DFT results

compound, space group, theory, mass density [g/cc], signed distance to the hull of all other phases (positive above) [meV/atom], E_coh [eV per atom], measured
TiOF2, P4/mmm, r2SCAN, 3.03, 109, 5.78, "TiOF2 (cubic, Pm-3m): density 3.09 g/cm³ (X-ray diffraction)"
WZn3N4, Pmn21, r2SCAN, 7.43, -188, 4.36, -